DFT results

Formula	Case	Theory	Bader charge on the reacting Si atom in the transition state [e]	Bader charge on the reacting F atom in the transition state [e]	Bader charge on the reacting P atom in the transition state [e]	Bader charge on the reacting Cl atom in the transition state [e]
α-cristobalite SiO$_2$(101) at a surface fluorine density of 4.9 nm⁻²	ligand transfer F* + PCl3 → Cl* + PFCl2, which hands Cl to a top Si atom (originally bonded to 3 O and 1 F), 1.63 nm² cell	r²SCAN+rVV10	3.33	-0.82	1.67	-0.63